amorphous TiO2 surface with an OH density of 4.1 nm⁻², reaction O-H* + MoOCl4 → O-MoOCl3* + HCl, cell footprint 1.46 nm², gas pressure set to 10 Pa by transition-state theory on rev-vdW-DF2//r2SCAN+rVV10 (remark: this method missed its lab check on sticking probabilities; a lower path may exist; one patch of a glass that a learned potential made; with estimated vibrations) → Arrhenius activation energy for reaction from the adsorbed state (250 °C) 0.40 eV, decadic logarithm of the rate coefficient in s⁻¹ for reaction out of the adsorbed state at 250 °C 8.8, log10 kr (reverse reaction, kr in s⁻¹) at 250 °C 7.1, base-10 logarithm of the reactive sticking coefficient, 250 °C -0.9
S substituting for Al at the coincidence interface of Al3Sc(111) with Si-terminated 3C-SiC(111), one solute atom per 1.16 nm², matched at 4:13 surface cells, rotated by 13.9°, SiC strained by 4.1% and 4.1% by DFT (PBEsol) (remark: not checked against measurements; an idealized interface, with no sites tried inside the SiC) → energy of the solute at its most stable segregation site minus that on a substitutional site in bulk Al3Sc -1.41 eV
SiH adsorbed on Mo(110) precovered with 7.1 SiCl per nm², 1.12 nm² cell by optB88-vdW//rev-vdW-DF2 (remark: the same calculation in rev-vdW-DF2 missed its lab check on clean surfaces) → formation energy relative to SiH4(g) and H2(g) -0.59 eV, ΔE_ads relative to the clean surface (positive = weaker adsorption) 0.80 eV
B-doped wurtzite GaN with B on 8.33% of cation sites, (0001) thin film, in-plane biaxial strain +3%, one Ga44B4N48 quasirandom supercell, homogeneous ferroelectric switching along the path through the planar h-BN-like configuration by DFT (PBEsol) → spontaneous polarization Ps (half the switched charge along c) 127.4 μC/cm²
dissociation of adsorbed CH3C(CH3)OH into adsorbed CH3C(CH2)OH and H on Ni(111) by harmonic transition-state theory on optB88-vdW//rev-vdW-DF2 (remark: the same calculation in rev-vdW-DF2 missed its lab check on barriers) → log10 k_fwd (s⁻¹) at 200 °C 7.2, log10 k_fwd (s⁻¹) at 300 °C 8.2, log10 k_fwd (s⁻¹) at 400 °C 9.0, log10 of the backward rate constant in site⁻¹ s⁻¹ at 300 °C and unit coverages 4.8
sinoite (disilicon dinitride oxide), substitutional Li on the Si site (LiSi) by r2SCAN with HSE06 band edges → highest thermodynamically stable charge state 3 e, lowest thermodynamically stable charge state -3 e
gaseous Te(SiMe3)Cl⁺, doublet, cation of: chloro(trimethylsilyl)tellurium by ωB97X-D3(BJ) → Hirshfeld charge q(Te) 0.54 e, Hirshfeld charge on the trimethylsilyl ligand 0.43 e, Hirshfeld charge q(Cl) 0.04 e, Hirshfeld ρs(Te) 0.82, Hirshfeld spin population on the trimethylsilyl ligand 0.05, Hirshfeld ρs(Cl) 0.13
MeOH adsorbed on bare monoclinic WO3(001), coverage 0.92 per nm², intact by r2SCAN+rVV10 → surface distortion energy 0.26 eV, adsorbate preparation energy 0.04 eV, adsorbate-surface interaction energy relative to the deformed fragments -1.67 eV, nonlocal correlation contribution to the adsorption energy (dispersion) -0.26 eV, ΔZPE_ads 0.08 eV, largest harmonic wavenumber of the adsorbed species 3492 1/cm
transition state of the gas-phase reaction Si(CH3)3(NHSi(CH3)3) + B(OH)(OSiH3)2 → Si(CH3)3(OB(OSiH3)2) + Si(CH3)3(NH2), singlet path; second reactant: a molecular model of boron's hydroxyl; surface modeled: silica by ωB97X-D3(BJ) → interatomic distance R(H-N) of the incipient bond 1.05 Å, Mayer bond order of the forming H-N bond 0.84
polar Pca2₁ ZrO2 containing Ca on 3.12% of cation sites together with compensating O-site vacancies on 1.56% of O sites, zero stress, single Zr31CaO63 SQS, single domain, axis 1 ∥ long axis, axis 3 ∥ P (fluorite reference) by hybrid DFT (HSE06) (remark: not checked against measurements) → piezo coefficient d33 -1.2 pm/V, piezo coefficient d31 -3.4 pm/V, piezo coefficient d32 -2.9 pm/V, piezo coefficient d15 -3.7 pm/V, piezo coefficient d24 7.2 pm/V, piezoelectric strain coefficient d33,f of a laterally clamped film, along c -3.06 pm/V
CH3C(CH2)OH* on Ru(10-15) by detailed balance with unit sticking on rev-vdW-DF2 (remark: this method missed its lab check on binding energies) → desorption rate constant at 200 °C, log10(k/s⁻¹) -2.5, desorption rate constant at 300 °C, log10(k/s⁻¹) 0.9, desorption rate constant at 400 °C, log10(k/s⁻¹) 3.4
gaseous IrMeCl2, name: dichloro(methyl)iridium by ωB97M-V//ωB97X-D3(BJ) → Ir 5d character of the vertically ionized orbital 75 %, Ir 6s character of the vertically ionized orbital 19 %, Cl 3p character of the vertically ionized orbital 4 %, r_rms of the orbital vacated on vertical ionisation 1.3 Å
In2O3 in the amorphous phase, O atom (bonded to 3 In at 2.03 to 2.07 Å) (the lower in coupling of 2 such), quenched structure 2, no defects by HSE06 on r2SCAN geometries (remark: such values missed their lab check; a learned potential made the glass) → nuclear quadrupole coupling constant C_Q of ¹⁷O 5.07 MHz
amorphous SiO2 with 4.1 OH per nm², Mo(CO)6 adsorbed on a full inhibitor layer of benzotriazole (bound by benzotriazole + OH* → C6H4N3* + H2O; 2.1 per nm²), 1.45 nm² cell by r2SCAN+rVV10 (remark: one patch of a glass that a learned potential made; the slab has a lower form) → shortest O–H distance between the molecule and an inhibitor (O in the molecule, H in the inhibitor) 2.48 Å, vertical position of the precursor's Mo atom relative to the topmost non-hydrogen atom of the unperturbed layer, positive above -0.2 Å, Q_Bader(adsorbate) -0.03 e
gas-phase abstraction Si(CH3)3(N(CH3)2) + OH → Si(CH2)(CH3)2(N(CH3)2) + H2O by r2SCAN-D4//ωB97X-D3(BJ) (remark: the same calculation in ωB97M-V missed its lab check on activation energies) → 298 K activation enthalpy for the doublet channel measured from the separated-reactant asymptote -33.7 kJ mol⁻¹
O vacancy next to 2 substitutional N on 2 neighboring O sites, near the interface of amorphous HfO2 on amorphous InGaZn4O7, within non-crystalline InGaZn4O7, 0.6 Å from interface no. 1 by TASK (remark: one site in one model; one charge is only metastable; the glass itself may hold the carrier; a nearby site is lower; a lower state of another sort isn't counted; the defect moves or rebonds away from this site; includes a wider rearrangement of the stack; an unsure charge correction; the same calculation in HSE06 missed its lab check) → ε(+3/+2) − E_VBM, a-InGaZn4O7 -0.41 eV
reaction Ir(acac)3* + H* → Ir(acac)2* + Hacac* on Ir(111), Hacac: acetylacetone (enol), acac: acetylacetonate by optB88-vdW//rev-vdW-DF2 (remark: the same calculation in rev-vdW-DF2 missed its lab check; the barrier may be far too high, as the path may not begin at the reactant's lowest pose; only an estimate, as no saddle converged) → energy barrier measured from the isolated adsorbed reactants 1.56 eV
Sb substituting for one Ti atom at a depth of 2.2 Å in Ti(0001) by BEEF-vdW on rescaled rev-vdW-DF2 geometries (remark: the same calculation in rev-vdW-DF2 missed its lab check on pure metals; magnetic, but relaxed without spin; reference state: magnetic, but relaxed without spin) → seg. energy (ref. like site at depth 4.5 Å, negative favors this site) 0.41 eV
gaseous RhCp(CO)(NMe3), name: carbonyl(cyclopentadienyl)(trimethylamine)rhodium by B2GP-PLYP-D3(BJ)//ωB97X-D3(BJ) (remark: not checked against measurements) → VIE 6.35 eV, adiabatic ionisation energy 6.17 eV, adiabatic electron affinity EA_ad 0.09 eV, vertical detachment energy of the anion 1.39 eV
gaseous Mn(CO)2, name: dicarbonylmanganese by ωB97M-V//ωB97X-D3(BJ) → lowest-energy spin multiplicity 4
elementary step AlHF* + * → AlH* + F* on RuAl(100) with Al termination by r2SCAN+rVV10//rev-vdW-DF2 (remark: this method puts whole depositions too far uphill) → reaction energy with each species adsorbed separately 0.44 eV
isolated neutral O–Pt atom pair, most stable electronic state found, E = 0 for the dissociated atoms by scalar-relativistic r2SCAN (remark: not checked against measurements; lacks spin-orbit coupling, which matters here) → interatomic potential at 0.8 Å 158.7 eV, interatomic potential at 0.9 Å 91.29 eV, interatomic potential at 1 Å 51.86 eV, interatomic potential at 1.1 Å 27.90 eV, interatomic potential at 1.2 Å 13.25 eV, interatomic potential at 1.3 Å 4.470 eV
initially bare monoclinic ZrO2(-111), after adsorbing 3.0 HBr per nm², 1.33 nm² cell by r2SCAN+rVV10 (remark: a rebuilt layer, which a real surface needn't reach) → Q_Bader (mean) of added H bound to 1 O 0.61 e, average H-O distance for added H with 1 bonded O neighbors 0.971 Å
elementary step Al(CH3)2* + TiCl4* → Al(CH3)2Cl* + TiCl3* on Al-terminated Al3Ti(110) by optB88-vdW//rev-vdW-DF2 (remark: the same calculation in rev-vdW-DF2 missed its lab check; further bonds break past the saddle) → energy barrier measured from the isolated adsorbed reactants 0.50 eV
formation of the SiH⁺/NCO⁻ ion pair in electron collisions with free SiH(NCO) molecules by ωB97M-V//ωB97X-D3(BJ) (remark: not checked against measurements) → reaction threshold energy from thermochemistry at 0 K 8.99 eV
calcium fluoride (CaF2) [Fm-3m, no. 225], substitutional Na on the Ca site (NaCa) by DD-RSH-CAM → d_min(Na–F), q = +1 2.23 Å, Na dopant offset from the lattice site at q = +1 0.21 Å, d_min(Na–F), q = 0 2.25 Å, Na dopant offset from the lattice site at q = 0 0.27 Å, d_min(Na–F), q = -1 2.45 Å, Na dopant offset from the lattice site at q = -1 0.01 Å
cleavage of hydrogen from surface-bound PH3, with PH2 and H both staying adsorbed, on θ-CuAl2(001) terminated by aluminum by optB88-vdW//rev-vdW-DF2 (remark: the same calculation in rev-vdW-DF2 missed its lab check) → Ea from the adsorbed reactant 0.58 eV, ETS relative to the gas-phase reactant 0.05 eV
CH4 adsorbed on bare β-Si3N4(0001), coverage 0.67 per nm², intact by HSE06-D3//r2SCAN+rVV10 (remark: not checked against measurements; the surface is metastable, as it has a lower form; at best metastable, as a reacted form is lower in r2SCAN+rVV10) → adsorption energy, defined as E(adsorbate/surface) − E(surface) − E(free adsorbate) -0.45 eV
amorphous Ga2O3, O atom (bonded to 3 Ga; 3.81 Å from the defect) (the higher in coupling of 2 such) at interstitial H (charge +1; as a hydroxyl; nearest metals Ga at 2.3 Å, Ga at 2.4 Å, Ga at 2.5 Å, Ga at 2.7 Å and Ga at 3.1 Å) by DFT (r2SCAN) (remark: such values missed their lab check; a learned potential made the glass) → nuclear quadrupole coupling constant C_Q of ¹⁷O 5.71 MHz, η (EFG) 0.09
silicon (Si), substitutional Ge atom (GeSi), neutral defects at 1e20 cm⁻³ by r2SCAN + T-matrix and Boltzmann transport (remark: this method missed its lab check) → lattice thermal conductivity at 300 K with defect scattering from the mass difference only 104 W m-1 K-1, lattice thermal conductivity at 300 K with defect scattering from force-constant changes only 163 W m-1 K-1
rock salt Al0.67Sc0.33N with Ti on 4.17% of the cation sites and C on 4.17% of the anion sites, stress-free, one quasi-random Al30Sc16Ti2C2N46 cell by r2SCAN+rVV10 → Bader charge of Al (average) 2.52 e, Bader charge of Sc (average) 1.89 e, Bader charge of Ti (average) 2.00 e, Bader charge of N (average) -2.28 e, Bader charge of C (average) -2.52 e
Co [P63/mmc], free-standing 2.97 nm thick (0001) film, 15 atomic layers, 300 K, current along [1-100] by RPBE on rescaled PBEsol geometries (remark: not checked against measurements) → G_ball/W (ΔEF = -0.2 eV) 39.7 G₀/nm, G_ball/W (ΔEF = -0.1 eV) 40.1 G₀/nm, G_ball/W (ΔEF = +0.1 eV) 42.0 G₀/nm, G_ball/W (ΔEF = +0.2 eV) 44.0 G₀/nm